Calculated properties

| Compound | Space group | Method | Energy of formation [eV per atom] |
|---|---|---|---|
| C10H10Br6CuN2 | P-1 | r2SCAN+rVV10 | -0.12 |
| Ca3Ag7Zn2 | No. 166 | r²SCAN | -0.23 |